Computed values

As measured, Al2CdS4 (tetragonal, I-4) at ambient pressure has a band gap of 4.2 eV (approximate). When Al2CdS4 (Fd-3m, no. 227) (at 1.5 GPa) is calculated with DFT (LDA), the calculated smallest direct gap is 2.463 eV.